{"formula": "near-interface Ga dangling bond (three As neighbours) with an extra Cl, Al2O3 on In0.5Ga0.5As(110)", "case": "1.1 Å into the In0.5Ga0.5As from interface 1, the upper (110) face of In0.5Ga0.5As against Al2O3", "xc": "r2SCAN", "remark": "one site in one model; shallow levels aren't counted; a lower structure may be missing; the passivant also bonds to other atoms", "thermodynamically stable charge state for all Fermi levels in the In0.5Ga0.5As gap [e]": 0.00}